First-principles data

Fe4Pt2Pd2Ni, (100) thin film, about 11 Å thick (on the ordered crystal's own axes), with Mn for the outermost Pd / HSE06 / density of states within about 0.2 eV of the Fermi level: 0.269 states/eV per atom / spin polarisation near the Fermi level: -22.79 % / largest spin moment on one atom: 4.221 μB
Y5Ir2Sb (Fmmm), neutral Y vacancy (V_Y) (3-fold site), 32-atom cell, from the pure elements / PBEsol / defect formation energy: 2.69 eV
In5GaAs4Sb2 (Pmm2), neutral In vacancy (V_In) (site 4 of 5), 24-atom cell / r2SCAN / mean outward shift of the defect site's first shell of neighbours: -0.517 Å / largest shift of a host atom: 0.726 Å
Sc4PdAu2Ga (R-3m), Ga-site Zn (Zn_Ga), 1 in 4 / r2SCAN / lattice constant a: 4.746 Å / lattice constant c: 23.22 Å / mean distance from the doped site to its 14 nearest neighbours: 3.075 Å / change in volume per atom: -0.101 %
lanthanum orthoantimonate (C2/c) / PBEsol+D3(BJ) / calculated band gap: 2.45 eV
LaVO4 (P21/c), Hf substituting for V, 1 in 4 / r2SCAN / substitution energy: 1.18 eV
Sc2BiSbO8 (Cmmm) / HSE06 / calculated smallest direct gap: 2.342 eV
Ag4Zn (C2/m), Zn-site In (In_Zn), 1 in 7 / vdW-DF (remark: doubtful: it includes the strain energy of another functional's geometry) / substitution energy: 0.26 eV
tantalum disilicide (P3212) / SCAN+rVV10 / density of states within about 0.4 eV of the Fermi level: 0.290 states/eV per atom
ZrTiPd (P4/nmm), Zr-site W (W_Zr), 1 in 8 / PBEsol+DMFT / largest lasting moment of a d shell in the paramagnet: 0.138 μB / largest instantaneous moment of a d shell: 1.661 μB
SrCu2O2 (I41/amd), Cu-site Cd (Cd_Cu), 12.5% Cd / PBEsol / calculated gap between filled and empty levels: 0.000 eV
Ni5Sn7 (I4mm) / HSE03 / density of states within about 0.4 eV of the Fermi level: 0.331 states/eV per atom